When the reaction SiH4(g) + Cl* → H* + SiH3Cl(g) (exchange with a surface group; the two bonds swap partners) at a surface Si atom on Cl-covered Si(001)-2×1 (A = 2.36 nm² per surface cell) is calculated with HSE06-D3(BJ)//r2SCAN+rVV10 (remark: not checked against measurements; includes a rearrangement after desorption), the desorption energy of the volatile product is 0.02 eV.
When a Zn atom (bonded to 4 O; 2.53 Å from the defect) at interstitial H (charge -1; as a hydroxyl; nearest metals Ga at 2.4 Å, Ga at 2.5 Å, Zn at 2.5 Å, Zn at 2.7 Å and In at 2.9 Å) in low-density a-InGaZnO4 model with ρ = 5.53 g·cm⁻³ is calculated with DFT (r2SCAN) (remark: not checked against measurements; a learned potential made the glass; metals trap two of the electrons, and in HSE06 such forms are almost never as stable as charge +1; includes a lasting rearrangement of the glass; without the cell's charged background, about 0.2 eV higher per unit of positive charge; with the core hole its sign may differ), the Zn 1s XPS binding energy shift (initial-state approximation) referenced to the mean of all Zn sites in the defect-free film is -0.29 eV and the ΔEB(Zn 1s, initial state) with respect to the same site in the defect-free cell is 0.34 eV.
When an ordered monolayer of the silanetriol C11H26O3Si (O-H* + R-Si(OH)3 → O-Si(OH)2R* + H2O, R = undecyl) on (101) surface of α-cristobalite SiO2 with a single-silanol density of 4.9 nm⁻² (2.45 × 10¹⁴ molecules/cm², 1 per cell) is calculated with r2SCAN+rVV10 on rev-vdW-DF2 geometries (remark: this kind of calculation missed its lab check; such changes were mostly too negative; the silanes aren't cross-linked), the coating-induced work function change Δφ from the vacuum level shift under flat-band conditions is 0.00 eV.
We ran RPBE on rescaled rev-vdW-DF2 geometries on out-diffusion of fluorine at the stepped (321) surface of molybdenum (1.8 fluorine atoms per square nanometer, reaching the best surface site from the best buried site no deeper than 2.15 Å) (remark: not checked against measurements; a host atom moved far off its site) and found that its zero-point-exclusive overall barrier height is 0.34 eV.
When the reaction C6H6O3P* + H* → PhPO3H2 at a full inhibitor layer of phenylphosphonic acid (bound by PhPO3H2 + OH* → PC6H6O3* + H2O; 3.6 per nm²) on amorphous Al2O3 surface bearing 7.2 OH groups per nm² (A = 1.11 nm² per cell) is calculated with HSE06-D3(BJ)//r2SCAN+rVV10 (remark: r2SCAN+rVV10 missed its lab check on layers' densities and losses; one patch of a glass that a learned potential made; other bonds change too; the slab has a lower form), the reaction energy with products adsorbed is 1.59 eV, the reaction energy to the separated products is 4.40 eV and the ΔE_des (gaseous product) is 2.81 eV.
We ran PBEsol (partly with r2SCAN force constants) + T-matrix and Boltzmann transport on a substitutional Te atom in cubic diamond (carbon) (charge state +2, free-carrier scattering neglected) (remark: the same calculation in r2SCAN missed its lab check on dopants that give free carriers; rough, as it's largely extrapolated to long waves; from a small supercell, whose images affect the defect strongly) and found that its phonon thermal conductivity at room temperature and a defect density of 1 × 10²¹ cm⁻³ is 109 W/(m K).
When a single Pt adatom on Ru(0001), with a full layer of H in fcc hollows is calculated with r2SCAN+rVV10 (remark: a lower site may have been missed; the adatom is metastable, as it's lower once it enters or rearranges the surface), the nearest-neighbour distance to H at the preferred adsorption site is 1.87 Å, the adatom z coordinate at its ground-state site, with the clean surface's topmost atom at z = 0 is 1.10 Å, the Bader charge q in the most favorable site is -0.16 e and the adatom local spin magnetic moment, magnitude, by Hirshfeld analysis at the energetically most favourable site is 0.00 μB.
When substitutional P on the Hf site in monoclinic hafnium oxide (space group P2_1/c) (charge 0, spin 1/2, about C1 symmetry, nucleus: O with 1 P at 1.57 Å and 2 Hf at 2.21 to 2.29 Å, 1.57 Å from the atom with the most spin) is calculated with hybrid DFT (HSE06) (remark: this charge is never the stable one), the p contribution to the site's PAW-sphere spin magnetisation is 0.066 electrons.
We ran rev-vdW-DF2 on the reaction Ti(C2H4)(CH3)Cl2* → Ti(CH3)Cl2* + C2H4* on Al-terminated γ-TiAl(110) (remark: this method missed its lab check) and found that its intrinsic activation energy of the surface step, from the adsorbed reactant is 0.62 eV.
We ran r2SCAN with half a core hole on an O atom (neighbours Ga at 1.88 Å (which has 4 O), Ga at 1.91 Å (4 O), Ga at 2.10 Å (5 O), Zn at 2.13 Å (5 O)) in amorphous In-Ga-Zn-O (In:Ga:Zn = 1:3:2) (quenched sample no. 4, free of defects, convolved with a 1 eV broadening function, energies calibrated on the observed peak of ZnO) (remark: not checked against measurements; a learned potential made the glass) and found that its absolute height of the 1st of 2 peaks in the oxygen K-edge absorption spectrum is 1.17 Mb and its maximum cross-section σ_max of O K-edge absorption peak 2 of 2 is 1.41 Mb.
When C_i at the asymmetric 104° (2 -3 5)/(-1 0 -1) GB in NiSi (MnP type) (ML-potential energy ranking 1 of 147 (1 = lowest energy), solute loading 0.79 atoms per nm²) is calculated with DFT (r2SCAN) (remark: not checked against measurements; may depend on the cell's size), the segregation energy E_seg referenced to the lowest-energy site in bulk NiSi (negative = favorable) is -1.67 eV.
When a C atom (bonded to 3 H and N; one of 3 alike) of intact adsorbed NMe3 on Ir(111) with a quarter monolayer of O adsorbed at fcc hollows in a (2×2) pattern (adsorption density 0.98 nm⁻²) is calculated with r2SCAN ΔSCF on r2SCAN+rVV10 geometries (remark: not checked against measurements), the core-level C 1s binding-energy shift (relative to C bonded to 3 H and N in gaseous NMe3, after adding the adsorbate-free surface's work function) is -0.51 eV, the initial-state part of the C 1s shift (relative to C bonded to 3 H and N in gaseous NMe3, after adding the adsorbate-free surface's work function) is 1.68 eV and the final-state (screening) part of the C 1s shift (relative to C bonded to 3 H and N in gaseous NMe3, after adding the adsorbate-free surface's work function) is -2.19 eV.
When vacancy-compensated Lu-doped Hf0.5Zr0.5O2 (monoclinic, P21/c) with 6.25% Lu on cation sites and 1.56% vacancies on O sites (epitaxially strained to the (001) plane of the polar phase at 0% biaxial strain, in its own lowest-energy orientation, single Hf15Zr15Lu2O63 SQS) is calculated with DFT (LDA) (remark: not checked against measurements), the mean static k value at fixed strain is 18.0, the out-of-plane static permittivity at fixed strain, long axis along the film normal and twofold axis in plane is 15.2, the one third of the trace of the optical dielectric tensor is 5.09, the smallest principal component of the clamped static dielectric tensor is 15.0, the intermediate principal clamped static permittivity ε^S is 19.2 and the maximum principal value of the clamped static dielectric tensor (constant strain) is 19.9.
We ran r2SCAN+rVV10 on an isolated slab with 6 metal-atom layers built from bulk ferroelectric Pca21 HfO2 in the (001) orientation (polar axis c, 1×2 cell, with 2 × (OH⁻ added on the positive face and H⁺ added on the negative face), doped with 1 La for Hf and 1 interstitial H per 52 Å² cell, dopants in the outermost cation layer at the polarization's positive face) (remark: not checked against measurements; includes a lasting rearrangement of the host; sensitive to the arrangement of H; the k-mesh can miss a band edge) and found that its IE (positive polar face) is 6.34 eV, its ionisation energy I of the surface with negative bound charge is 5.65 eV, its electron affinity of the positive polar surface is 2.34 eV, its electron affinity E_vac − EC on the side with negative bound polarization charge is 1.65 eV and its calculated E_gap (counting any surface states) is 4.00 eV.